[rev-vdW-DF2] gaseous Nb2Sr(dmae)2(C2H6O)2(OEt)10 (C2H6O has SMILES CCO), from the crystal with space group Pbcn, 4 formula units per primitive cell, an ordered model of a disordered crystal: dipole moment = 0.93 D, mean Nb-O bond length = 1.990 Å, mean Sr-O bond length = 2.596 Å, mean Sr-N bond length = 2.815 Å, mean bridged Nb-Sr distance = 3.782 Å
[r²SCAN with a full core hole] amorphous In-Ga oxide (In:Ga = 1:2), O atom (neighbours Ga at 1.85 Å (which has 4 O), Ga at 1.89 Å (4 O), In at 2.45 Å (5 O)), defect-free, quenched sample 8, 1 eV broadening, energy scale calibrated to ZnO's measured peak (remark: not checked against measurements; a learned potential made the glass): peak cross-section of the O K-edge absorption (1st of 3 peaks) = 1.22 Mb, peak cross-section of the O K-edge absorption (2nd of 3 peaks) = 1.01 Mb, peak cross-section of the O K-edge absorption (3rd of 3 peaks) = 0.41 Mb